Calculations on SiMe3(NMe2) adsorbed on amorphous Ta2O5 with 4.7 OH per nm² (coverage 0.79 per nm², reacted: SiC5H16N (with H from the surface, unbound)) with HSE06-D3//r2SCAN+rVV10 (remark: not checked against measurements; one small patch, and a learned potential made the glass; the surface is metastable, as it has a lower form; other products may be lower) yield an adsorption energy of the reacted state relative to the gas-phase molecule (negative if exothermic) of -1.57 eV.
Calculations on NO adsorbed on Ge(100)-(2×1), with one Cl on each dimer atom (coverage 0.78 per nm², reacted: its N on 2 Ge, inserted into a surface bond, and in the surface 1 Ge-Ge bond opened) with ωB97M-V//r2SCAN+rVV10 (remark: not checked against measurements; other products may be lower) yield an adsorption energy of the reacted state relative to the gas-phase molecule (negative if exothermic) of -0.36 eV.
With ωB97M-V//r2SCAN+rVV10, we obtain for H2O2 on 1 ML H-capped Si(110) (one H atop each top Si) (coverage 0.80 per nm², reacted: split into 2 × OH (on Si), 1 O-O bond opened) (remark: not checked against measurements; other products may be lower) an adsorption energy of the reacted state relative to the gas-phase molecule (negative if exothermic) of -4.54 eV.
Calculations on amorphous Si3N4 with 4.3 F and 4.3 NH per nm², with adsorbed HBr (coverage 0.86 per nm², reacted: split into Br (unbound) and H (on N), 1 Br-H bond opened) with ωB97M-V//r2SCAN+rVV10 (remark: not checked against measurements; one small patch, and a learned potential made the glass; the surface is metastable, as it has a lower form; other products may be lower) yield an adsorption energy of the reacted state relative to the gas-phase molecule (negative if exothermic) of -0.47 eV.